Computed values

[rev-vdW-DF2//r2SCAN+rVV10] Ge(100)-(2×1) passivated with one Br per dimer atom (two per dimer), etch step (*Ge)2(*GeBr)GeBr + F(g) → (*Ge)2GeBrF + *GeBr• (F• breaking the Ge-Ge dimer bond), 1.28 nm² surface cell (remark: r2SCAN+rVV10 missed its lab check on barriers; a barrierless path may exist; any barrier to the etchant's arrival is left out; its electronic state is in doubt; semilocal DFT tends to lower or remove radicals' barriers; the saddle covers only a later part of the step): activation barrier (from the start of the path) = 0.34 eV, transition-state energy (relative to the separated reactants) = -2.94 eV
[ωB97M-V//r2SCAN+rVV10 with a CCSD(T) cluster correction] Si(100)-(2×1) passivated with one H per dimer atom (two per dimer), etch step (*Si)2(*SiH)SiH + H2O(g) + H2O(g) → (*Si)2SiH(OH) + *SiH2 + H2O(g) (H2O breaking the Si-Si dimer bond, with a second H2O as the proton's relay), 1.18 nm² surface cell (remark: r2SCAN+rVV10 missed its lab check on barriers): activation barrier (from the adsorbed state) = 1.52 eV, overall barrier (largest rise from any state to a later one, desorption included) = 1.52 eV
[r2SCAN+rVV10] hydroxylated α-quartz SiO2(10-10) with 7.6 vicinal silanols nm⁻², etch step (*O)2SiF2 + H2O(g) → (*O)SiF2(OH) + *OH (H2O breaking the Si-O back bond; once the site has reacted with 1 HF), 1.31 nm² surface cell (remark: this method missed its lab check on barriers; a higher saddle may lie on the way): activation barrier (from the adsorbed state) = 1.31 eV, transition-state energy (relative to the separated reactants) = 0.55 eV, reverse barrier = 1.01 eV
[HSE06-D3(BJ)//r2SCAN+rVV10] hydroxylated monoclinic HfO2(-111), with 2.3 terminal OH and 2.3 bridging OH per nm², reaction O-Zr(NMe2)3* + H2O → O-Zr(NMe2)2(OH)* + HNMe2 (co-reactant's ligand exchange; following O-H* + Zr(NMe2)4 → O-Zr(NMe2)3* + HNMe2; the grafted Zr is bonded to two O of the surface), 1.31 nm² cell (remark: r2SCAN+rVV10 missed its lab check on barriers; the barrier may be largely the molecule's release from another site): activation barrier (from the adsorbed state) = 1.40 eV, transition-state energy (relative to the separated reactants) = 0.15 eV, reverse barrier (from the adsorbed products) = 1.23 eV
[r2SCAN+rVV10] pristine amorphous Al2O3, etch step (*Br)(*O)(*OH)2AlBr2 → the surface without it + AlBr3(g) (AlBr3 leaving; once the site has reacted with 3 HBr), at the Al that starts bonded to O at 1.86, O at 1.92, O at 1.96, Br at 2.42, Br at 2.60 and Br at 2.65 Å, whose 1.92 Å bond breaks, whose 1.86 Å bond breaks, whose 1.96 Å bond breaks, 1.11 nm² cell (remark: not checked against measurements; one patch of a glass that a learned potential made; the products lie above the transition state; the saddle covers only part of the step; the saddle may be that of another motion): activation barrier = 1.06 eV, overall barrier (largest rise from any state to a later one, desorption included) = 2.74 eV
[r2SCAN+rVV10] β-phase ZrF4(100) with a single added ZrF4 unit, ligand transfer F* + SiCl4 → Cl* + SiFCl3, which hands Cl to the added Zr atom (originally bonded to 6 F; already with 1 Cl in place of as many F), 1.54 nm² surface cell (remark: this method missed its lab check on barriers): activation barrier (from the adsorbed state) = 0.74 eV, transition-state energy (relative to the separated reactants) = 0.14 eV, reverse barrier (from the adsorbed products) = 0.80 eV, overall barrier (largest rise from any state to a later one, desorption included) = 0.74 eV
[r2SCAN+rVV10] bare Pt(111) facet, reaction InMe3 → InMe2* + Me* (dissociative adsorption), 1.07 nm² surface cell (remark: this method missed its lab check on barriers; no saddle was found): activation barrier (from the start of the path) = 0.00 eV
[RPBE//r2SCAN+rVV10] zb-ZnS(110), bare, etch step *SH + *SH → *S + H2S(g) (H2S forming from SH and a neighbouring SH; once the site has reacted with 2 HF), 1.22 nm² surface cell (remark: not checked against measurements; a higher saddle may lie on the way; a lower path may exist; the initial surface may have a lower form; the saddle covers only a later part of the step; the saddle may be that of another motion): activation barrier (from the start of the path) = 1.39 eV
[RPBE//r2SCAN+rVV10] bare Re(0001), reaction WCl5 → WCl4* + Cl* (dissociative adsorption), 1.05 nm² cell (remark: r2SCAN+rVV10 missed its lab check on barriers; a barrierless path may exist; a lower path may exist): activation barrier (from the adsorbed state) = 0.05 eV, transition-state energy (relative to the separated reactants) = -2.30 eV, reverse barrier = 0.01 eV
[ωB97M-V//r2SCAN+rVV10] InF3(01-12), ligand transfer F* + AlCl3 → Cl* + AlFCl2, which hands Cl to a top In atom (originally bonded to 6 F), 1.17 nm² surface cell (remark: r2SCAN+rVV10 missed its lab check on barriers; a higher saddle may lie on the way; a lower path may exist): activation barrier (from the adsorbed state) = 0.57 eV, transition-state energy (relative to the separated reactants) = -1.85 eV, reverse barrier (from the adsorbed products) = 0.13 eV
[r2SCAN+rVV10] otherwise H-covered Ge(001) with a (2×1) reconstruction, reaction SiHCl3(g) → SiHCl2* + Cl* (dissociative adsorption; SiHCl2 goes to the Ge atom and Cl to the B atom) at the two atoms of one dimer (bare Ge and bare B), 2.56 nm² surface cell (remark: this method missed its lab check on barriers): activation barrier (from the adsorbed state) = 0.46 eV, transition-state energy (relative to the separated reactants) = 0.08 eV, overall barrier (largest rise from any state to a later one) = 0.46 eV
[r2SCAN+rVV10] Ru(0001) with a terrace O coverage of 4.0 nm⁻², etch step *RuO3 + *O → RuO4(g) (the Ru is an adatom, and takes O from the terrace), 1.01 nm² surface cell (remark: not checked against measurements; a lower path may exist; a structure isn't fully relaxed; other bonds change too; the saddle may be that of another motion): activation barrier = 0.82 eV, reverse barrier (from an intermediate) = 0.31 eV